ScF3 (scandium fluoride) (Pm-3m, cubic) (on the r2SCAN+rVV10 structure) was studied in r²SCAN (remark: of the electrons alone, at long wavelengths), where its index of refraction equals 1.46 and its birefringence equals 0.000. Experimentally, ScF3 (Pm-3m) has a refractive index of 1.401 (at 589 nm, only one index listed).